Calculated properties

With r2SCAN meta-GGA, we obtain for scandium hafnium nitride (ScHf4N4) (space group I4/m, #87) a spin polarisation of the current, negative for the minority spin of 0.00 %, a lowest plasma frequency of any direction of 3.79 eV, a highest plasma frequency of any direction of 4.73 eV, a resistivity times mean free path of 16.1 10⁻¹⁶ Ω m², a resistivity times mean free path, along the best axis of 13.7 10⁻¹⁶ Ω m² and a resistivity times mean free path, along the worst axis of 17.6 10⁻¹⁶ Ω m². With r2SCAN+rVV10, we obtain for the (101) surface of LiZn2InTe4 (space group I-42m) a surface energy of 0.48 J/m2. Calculations on Cs2LiTbCl6 (space group Fm-3m) with r2SCAN meta-GGA (remark: 4f moments left out) yield a net moment of 0.00 μB/atom. With r2SCAN+U, we obtain for lanthanum molybdenum oxide (La3MoO6) (space group R-3, #148) a volume of 16.5 Å³/atom. Calculations on the Ta-Au compound TaAu3 (space group P4/mmm, #123) with r2SCAN meta-GGA yield a root-mean-square Fermi velocity of 7.47 10⁵ m/s, a plasma frequency along a of 7.16 eV, a plasma frequency along b of 7.16 eV and a plasma frequency along c of 5.15 eV. With HSE06 hybrid DFT, we obtain for La(CN2)F (space group Cmcm, #63) a net moment of 0.00 μB/atom. In the lab, SrCO3 (Pnma) shows a density of 3.785 g/cm³ (strontianite, 299 K, X-ray cell volume). Calculations on strontianite (strontium carbonate) with r2SCAN meta-GGA yield a density of 3.80 g/cm³, an energy above competing phases of -455 meV/atom and a cohesive energy of 6.05 eV/atom. Calculations on BaSc2(SO3)4 (space group P-1, #2) with r2SCANh, of the electrons alone, at long wavelengths yield a birefringence of 0.103 and a refractive index of 1.726.